Simulation summary

compound & case & method & remark & net Nb growth per cycle (100 °C) [atoms/nm²] & net Si growth per cycle (100 °C) [atoms/nm²] \\
\hline
thermal ALD of NbSi2 on Si-terminated NbSi2(10-12) from Nb(CH3)3Cl2, then SiH2I2 & doses: 10 Pa for 2 s then 100 Pa for 10 s, with 5 s purges & a mean-field microkinetic model on r2SCAN+rVV10//rev-vdW-DF2 (worse than guessing on published processes) & this model missed its lab check; the model has no sink for the precursor's carbon, so any that stays limits growth; some by-products' volatility is assumed; saturation is unsure, as dense layers rebuild the surface; no growth of NbSi2, with solid SiC favoured; that may be false, as this functional puts deposition too far uphill & 0.00 & 0.00 \\